Simulation summary

Compound, System, Theory, Remark, ⁶⁷Zn C_Q [MHz]
amorphous InGaZnO4 of low density (4.75 g/cm³), "Zn atom (bonded to 4 O; 3.60 Å from the defect) at an O vacancy (charge +2; the missing O was bonded to 3 In and 1 Ga; nearest metals In at 2.0 Å, Ga at 2.2 Å, In at 2.4 Å, In at 2.8 Å and Zn at 3.5 Å)", HSE06 on r²SCAN geometries, "such values missed their lab check; a learned potential made the glass; the sign means little, as η is near 1", -26.4